DFT results

Q: What does r2SCAN+rVV10 give for a neutral As atom on Si's site in clean Si(001)-2×1, strained by +1.5% in its plane (2.44 nm² supercell) (remark: a carrier lies partly on the slab's underside; its k-points omit Γ, so the gap may be too wide; the reference's carrier lies at the surface, so it depends on that one's depth)?
A: The highest occupied level of the slab (with As in the sixth atomic layer, relative to vacuum) is -5.03 eV, the lowest unoccupied level of the slab (with As in the sixth atomic layer, relative to vacuum) is -4.90 eV, the highest occupied level of the slab (with As in the ninth atomic layer, relative to vacuum) is -5.01 eV and the lowest unoccupied level of the slab (with As in the ninth atomic layer, relative to vacuum) is -4.89 eV.

Task: estimate the r2SCAN+rVV10 result for the reaction ZrCl4 → ZrCl3* + Cl* (dissociative adsorption) on non-crystalline InGaZnO4 with an adsorbate-free surface (1.16 nm² supercell) (remark: one patch of a glass that a learned potential made).
Answer: top of the slab's occupied states referenced to vacuum before the step -7.24 eV, energy of the slab's lowest unoccupied state relative to the vacuum level before reaction -5.32 eV and change in outward electric dipole moment per cell on forming the activated complex from the unreacted surface -0.30 e Å

Q: What does r2SCAN+rVV10 give for the etch step (*NH)SiF2(CH3) + HF(g) + NH3(g) → *NH2 + NH3(g) + SiF3(CH3)(g) (HF breaking the last Si-N back bond, with NH3 as the proton's relay) on SiO2(101) surface in the α-cristobalite phase with a silanol number of 4.9 OH/nm² (single silanols) (1.63 nm² surface cell)?
A: The highest occupied orbital energy of the initial slab on the absolute vacuum scale is -7.23 eV, the slab LUMO energy vs. vacuum before the reaction step is -1.21 eV, the vacuum-referenced energy of the slab's highest occupied state after reaction and desorption of any volatile product is -6.64 eV and the slab LUMO energy vs. vacuum after reaction, with any gas-phase product removed is -1.34 eV.

Task: estimate the r2SCAN+rVV10 result for a neutral In atom on Si's site in −1.5% biaxially strained Si(001)-2×1 with H termination (2.29 nm² supercell) (remark: its k-points omit Γ, so the gap may be too wide).
Answer: highest occupied level of the slab (with In in the top atomic layer, without that site's H, relative to vacuum) -4.86 eV and lowest unoccupied level of the slab (with In in the top atomic layer, without that site's H, relative to vacuum) -3.65 eV

Task: estimate the r2SCAN+rVV10 result for the etch step (*Ge)(*GeH)2Ge• + XeF2(g) → (*Ge)(*GeH)2GeF + XeF(g) (the dangling bond taking F from XeF2) on H-terminated Ge(110) (one H per surface Ge atom) (1.36 nm² surface cell) (remark: its k-points omit Γ, so the gap may be too wide).
Answer: highest occupied orbital energy of the initial slab on the absolute vacuum scale -4.88 eV and slab LUMO energy vs. vacuum before the reaction step -4.07 eV

Q: What does r2SCAN+rVV10 give for the etch step (*N)Si(OH)3 + H2O(g) + H2O(g) → *NH + H2O(g) + Si(OH)4(g) (H2O breaking the last Si-N back bond, with a second H2O as the proton's relay; once the site has reacted with 2 H2O) on amorphous Si3N4 substrate covered with NH2 at 4.3 per nm² and NH at 4.3 per nm² (Si site with initial Si-O bond lengths of 1.62, 1.64 and 1.64 Å and Si-N of 1.75 Å, cleavage of the 1.75 Å bond, 1.16 nm² surface cell) (remark: its edge-sharing tetrahedra may be unusually reactive; one patch of a glass that a learned potential made; one site of one small amorphous model; the surface is metastable, as it has a lower form)?
A: The vacuum-referenced energy of the slab's highest occupied state after reaction and desorption of any volatile product is -4.65 eV, the slab LUMO energy vs. vacuum after reaction, with any gas-phase product removed is -0.78 eV and the outward surface dipole change per cell from before to after the step, with any gas-phase product removed is 0.43 e Å.

Q: What does r2SCAN+rVV10 give for the etch step *GaCl + Cl2(g) → *GaCl-Cl + Cl (on 1 P), where Cl is shared with Ga (Cl2 splitting its Cl-Cl bond; once the site has reacted with 1 Cl2) on bare GaP(110) (1.25 nm² cell) (remark: its k-points omit Γ, so the gap may be too wide)?
A: The highest occupied orbital energy of the initial slab on the absolute vacuum scale is -6.19 eV and the slab LUMO energy vs. vacuum before the reaction step is -4.35 eV.

Q: What does r2SCAN+rVV10 give for the reaction O-H* + O-ZnEt* → (O)2Zn* + C2H6 (later ligand exchange; following O-H* + ZnEt2 → O-ZnEt* + C2H6; the grafted Zn is bonded to two O and one OH of the surface) on hydroxylated m-HfO2(001) with 7.6 bridging OH per nm² (1.06 nm² supercell)?
A: The vacuum-referenced highest occupied level of the reacted slab once any volatile product has desorbed is -6.59 eV, the E_LUMO of the reacted slab vs. vacuum (any gas-phase product removed) is -3.02 eV and the Δμ_z per cell (z outward, surface after the step minus surface before, any gaseous product removed) is 0.19 e Å.

Task: estimate the r2SCAN+rVV10 result for the etch step *AlF + *O + HF(g) + H2O(g) → *AlF-F + *O-H + H2O(g) (HF splitting its H-F bond over AlF and O, with H2O as the proton's relay) on a-Al2O3 (7.2 F/nm²) (at a site with one Al whose initial F bond is 1.78 Å and whose O bonds are 1.80, 1.88, 1.88 and 1.88 Å, lateral cell area 1.11 nm²) (remark: a surface atom is also pulled from its site; one patch of a glass that a learned potential made; one site of one small amorphous model; the surface is metastable, as it has a lower form).
Answer: vacuum-referenced energy of the slab's highest occupied state after reaction and desorption of any volatile product -8.76 eV, slab LUMO energy vs. vacuum after reaction, with any gas-phase product removed -4.14 eV and outward surface dipole change per cell from before to after the step, with any gas-phase product removed -0.13 e Å

Q: What does r2SCAN+rVV10 give for the reaction InMe3 → InMe2* + Me* (dissociative adsorption) on bare Cu2O(111) (1.24 nm² supercell) (remark: the reference surface relaxed to a lower form; the surface rearranged as it relaxed)?
A: The top of the slab's occupied states referenced to vacuum before the step is -5.04 eV, the energy of the slab's lowest unoccupied state relative to the vacuum level before reaction is -4.19 eV and the change in outward electric dipole moment per cell on forming the activated complex from the unreacted surface is 0.27 e Å.

Q: What does r2SCAN+rVV10 give for the etch step (*O)Si(OH)3 + H2O(g) → *OH + Si(OH)4(g) (H2O breaking the last Si-O back bond, with a neighbouring group of the surface as the proton's relay; once the site has reacted with 2 H2O) on amorphous Si2N2O surface with 1.7 NH2/nm², 3.4 OH/nm² and 3.4 NH/nm² (initial d(Si-O) = 1.62, 1.63, 1.63, 1.68 Å at the reacting Si, 1.68 Å bond broken, cell area 1.18 nm²) (remark: one patch of a glass that a learned potential made; one site of one small amorphous model; the surface is metastable, as it has a lower form)?
A: The highest occupied orbital energy of the initial slab on the absolute vacuum scale is -5.47 eV and the slab LUMO energy vs. vacuum before the reaction step is -1.11 eV.

Q: What does r2SCAN+rVV10 give for the etch step (*GeH)(*Si)2Si(OH) + HF(g) + HF(g) → (*GeH)(*Si)2SiF + HF(g) + H2O(g) (HF replacing OH, with a second HF as the proton's relay) on OH/H-terminated Si0.5Ge0.5(100) (OH on Si and H on Ge in each dimer, alternating sides of the row) (reactant geometry at Si: r(Si–O) = 1.66, r(Si–Si) = 2.35 and 2.36, r(Si–Ge) = 2.47 Å, scissile bond 1.66 Å, A_cell = 1.22 nm²) (remark: its k-points omit Γ, so the gap may be too wide; one random arrangement of the alloy)?
A: The highest occupied orbital energy of the initial slab on the absolute vacuum scale is -4.73 eV, the slab LUMO energy vs. vacuum before the reaction step is -3.24 eV and the vacuum-referenced energy of the slab's highest occupied state after reaction and desorption of any volatile product is -4.99 eV.